{"formula": "Sc1 Se2 Y1", "sg": "P-3m1", "case": "neutral Sc on the Y site, relative to the pure elements, supercell of 36 atoms", "xc": "DFT-PBEsol", "ΔEf [eV]": 0.37}
{"formula": "Ti3Au4", "sg": "I4/mmm", "case": "(100) surface, 8.4 Å film", "xc": "DFT-PBEsol", "density of states N(E) averaged over approximately EF ± 0.2 eV [states/eV per atom]": 1.004, "DOS spin polarization near EF [%]": 16.16, "maximum spin magnetic moment on a single atom [μ_B]": 1.084}
{"formula": "S3 Se1 W2", "sg": "P2_1/m", "case": "freestanding sheet, number of layers: 2", "xc": "vdW-DF", "E_vac − E_VBM [eV]": 5.14}
{"formula": "Al2 Cl1 I1 Te2", "sg": "Cm", "case": "Ti at the Al position (next to 1 Cl), 1 of 12 replaced", "xc": "rVV10", "substitutional energy [eV]": 0.17}
{"formula": "MnSe", "sg": "P4/nmm", "case": "Cl substituting for Se, 1 in 16", "xc": "r2SCAN+rVV10", "a [Å]": 4.205, "c [Å]": 5.203, "average of the 4 shortest interatomic distances from the doping site [Å]": 2.552, "volume change per atom [%]": -1.148}
{"formula": "Ta3Si2", "sg": "P4/mbm", "case": "neutral Si vacancy, 30-atom cell", "xc": "DFT (r2SCAN)", "average outward displacement of the defect's nearest neighbors [Å]": -0.030, "maximum displacement of a host atom from its unrelaxed position [Å]": 0.164}
{"formula": "HgZn2Se3", "sg": "Cc", "xc": "HSE03", "calculated lowest direct band-gap energy E_dir [eV]": 1.202}
{"formula": "Ag1 Ba1 Ga3 Hg1", "sg": "P6_3/mmc", "xc": "DFT-PBEsol", "density of states N(E) averaged over approximately EF ± 0.4 eV [states/eV per atom]": 0.357, "isotropic shear modulus μ (Hill approximation) [GPa]": 26.99, "E_Hill [GPa]": 70.10, "maximum phonon frequency at Γ (simulation cell) [cm-1]": 195.6, "ν (Hill average)": 0.298, "polycrystalline longitudinal sound velocity [km/s]": 3.369}
{"formula": "ScFe4Ga", "sg": "F-43m", "case": "neutral Fe vacancy, 24-atom cell, from the pure elements", "xc": "MACE-MPA-0 (machine-learned potential)", "ΔEf [eV]": 1.45}
{"formula": "AuCu2NiSn2", "sg": "C2/m", "case": "(100) surface, 19.5 Å film", "xc": "DFT (r2SCAN)", "average nearest-neighbor distance [Å]": 2.567, "film thickness t from the outermost nuclear positions [Å]": 17.33, "min. internuclear distance [Å]": 2.460}
{"formula": "IrCoGe2Si2", "sg": "C2/m", "xc": "mBEEF", "mean atomic volume [Å³ per atom]": 14.6}
{"formula": "Zr2PtGa2", "sg": "P4/mbm", "xc": "DFT-PBEsol", "bulk modulus B0 [GPa]": 154}
{"formula": "Al1 Cs1 H2(100) slab", "sg": "Cmcm", "case": "slab thickness = 14.8 Å", "xc": "N12-SX", "calculated band gap [eV]": 0.68}
{"formula": "Cd2 Mg1 S1 Te2", "sg": "P3m1", "case": "In at the Cd position (next to 3 S and 1 Te), 1 of 8 replaced", "xc": "r2SCAN+D3(BJ)", "substitutional energy [eV]": 0.75}
{"formula": "Sr4Zn2N2AsP", "sg": "Pm", "xc": "DFT-PBEsol", "mass density [g/cc]": 4.717, "average nearest-neighbor distance [Å]": 2.262, "a [Å]": 6.796, "unit-cell parameter b [Å]": 3.959, "c [Å]": 8.458, "β angle of the conventional unit cell [°]": 107.9}
{"formula": "Al1 F6 Mn1 Tl1", "sg": "P312", "case": "S at the F position, 1 of 18 replaced", "xc": "r2SCAN+rVV10", "total spin magnetic moment of the cell [μ_B]": 14, "maximum spin magnetic moment on a single atom [μ_B]": 4.420}
{"formula": "Pt5Sn", "sg": "C2/m", "xc": "MACE-MPA-0 (machine-learned potential)", "frequency of the lowest Γ-point optical mode (negative values denote imaginary frequencies) [cm-1]": 60.66}
{"formula": "Mo6 Ta2 Ti1", "sg": "P-31m", "xc": "HSE12s", "calculated band gap [eV]": 0.00}
{"formula": "Co1 Ni5 Pd1(11-20) slab", "sg": "R3m", "case": "slab thickness = 3.8 Å", "xc": "PBEsol+DMFT", "maximum long-time d-shell magnetic moment in the paramagnetic phase [μ_B]": 1.626, "maximum short-time (τ = 0) d-shell moment [μ_B]": 1.898, "quasiparticle mass enhancement": 3.991}
{"formula": "Ag1 La1 O1 Se1(100) slab", "sg": "P4/nmm", "case": "slab thickness = 6.1 Å", "xc": "DFT (r2SCAN)", "electron affinity (EA) [eV]": 2.64}
{"formula": "Pd1 Ru3 Ti8", "sg": "P4/mmm", "case": "neutral Ru vacancy defect (site 2 of 2), relative to the pure elements, supercell of 48 atoms", "xc": "r2SCAN+SOC", "remark": "doubtful: it includes the strain energy of another functional's geometry", "ΔEf [eV]": 2.88}
{"formula": "β1-Ni3Si", "xc": "PBEsol+DMFT", "maximum long-time d-shell magnetic moment in the paramagnetic phase [μ_B]": 0.071, "maximum short-time (τ = 0) d-shell moment [μ_B]": 1.002}
{"formula": "VWMoRu", "sg": "F-43m", "case": "neutral W vacancy, 32-atom cell, from the pure elements", "xc": "PET-MAD-S 1.6 (machine-learned potential)", "ΔEf [eV]": 2.36}
{"formula": "W2Mo3AlN6", "sg": "P3m1", "xc": "DFT-PBEsol", "density of states N(E) averaged over approximately EF ± 0.4 eV [states/eV per atom]": 0.573}
{"formula": "half-Heusler TiPtGe", "sg": "F-43m", "case": "Co substituting for Ti, 1 in 8", "xc": "DFT (r2SCAN)", "a [Å]": 5.942, "average of the 4 shortest interatomic distances from the doping site [Å]": 2.588, "volume change per atom [%]": -0.398}
{"formula": "Hf3Fe2Ni", "sg": "P4/mmm", "case": "Pt substituting for Ni, 1 in 4", "xc": "DFT (r2SCAN)", "a [Å]": 3.125, "c [Å]": 9.606, "average of the 8 shortest interatomic distances from the doping site [Å]": 2.795, "volume change per atom [%]": 1.429}
{"formula": "H2 O13 Ti6", "sg": "C2/m", "case": "neutral Ti vacancy defect (site 2 of 3), relative to the pure elements, supercell of 42 atoms", "xc": "DFT (LDA)", "remark": "doubtful: it includes the strain energy of another functional's geometry", "ΔEf [eV]": 15.95}
{"formula": "Ag3 W5", "sg": "Immm", "xc": "DFT-PBEsol", "mean atomic volume [Å³ per atom]": 15.9}
{"formula": "Ca3 La3 Pd4", "sg": "C2", "case": "neutral La vacancy defect (site 1 of 2), relative to the pure elements, supercell of 30 atoms", "xc": "r2SCAN+SOC", "remark": "doubtful: it includes the strain energy of another functional's geometry", "ΔEf [eV]": 2.40}
{"formula": "Ca2NBr", "sg": "R-3m", "case": "(11-20) surface, 3.7 Å film", "xc": "DFT (r2SCAN)", "E_vac − E_VBM [eV]": 2.99}
{"formula": "Cd1 Hg2 Te5 Zn2(100) slab", "sg": "I-4m2", "case": "slab thickness = 4.5 Å", "xc": "DFT (r2SCAN)", "E_vac − E_VBM [eV]": 5.27}
{"formula": "Al2 Ca3 O6", "sg": "I4/mmm", "case": "Se at the O position (next to 1 Al), 1 of 30 replaced", "xc": "hybrid DFT (HSE06)", "calculated largest gap near EF [eV]": 4.214, "calculated HOMO-LUMO gap [eV]": 4.214}